Crystal	Space group	Case	Functional	Remark	Result	experimental value
GaCu₆Ge	Pmm2, No. 25	in the unit cell of Cu₆GaSn	PBEsol+D3(BJ)	-	density of states within about 0.2 eV of the Fermi level 0.294 states/eV per atom	-
GeSi2O6	C222	-	PET-OMAD-S (machine-learned potential)	-	volume 15 Å³ per atom	-
Pb₂KTlI₆	P4/mmm, No. 123	-	MACE-MPA-0 (machine-learned potential)	without LO-TO splitting	highest zone-center phonon frequency 127 cm⁻¹	-
2H-aluminum nitride	-	biaxial ε∥ = +2.4%, (0001) plane	GW (G₀W₀@PBE)	-	calculated smallest direct gap 5.280 eV	unstrained AlN (wurtzite, P63mc): band gap 5.9 eV (300 K)
CaF2-type cobalt disilicide	-	+2.4% biaxial strain parallel to (001), zero out-of-plane strain	DFT-PBE	-	density of states within about 0.2 eV of the Fermi level 0.375 states/eV per atom; mean Fermi velocity 6.998 10⁵ m/s; energy relative to the unstrained cell 16.41 meV/atom; mean in-plane stress, positive in tension 8.163 GPa	-
Al3P2As	P3m1	-	PET-MAD-S 1.6 (machine-learned potential)	without LO-TO splitting	highest zone-center phonon frequency 440 cm⁻¹	-
InGaAlN3	P3m1	-	DFT-PBEsol	-	mean electron effective mass 0.13 electron masses	-
Zn₃HgS₂Se₂	P3m1, No. 156	-	r2SCAN+D3(BJ)	-	bulk modulus 68 GPa	-
CdS	P3m1	+3% biaxial strain in the (0001) plane	LAK	-	calculated band gap 1.7 eV	unstrained CdS (phase not stated): band gap 2.42 eV (direct, bulk)
rutile zinc fluoride	P4₂/mnm, No. 136	+2.25% [001]/[100] shear strain	DFT-r2SCAN	without LO-TO splitting	highest zone-center phonon frequency 522 cm⁻¹	unstrained ZnF2 (rutile, P42/mnm): highest zone-centre phonon 522 cm⁻¹ (single crystal, B2g mode)
Zr₃Sr₂BaO₉	P-3m1, No. 164	-	DFT-PBE	-	formation energy -3.3 eV per atom	-
GaSc₃N₄	Pmmm, No. 47	-	DFT-PBEsol	-	bulk modulus 213 GPa	-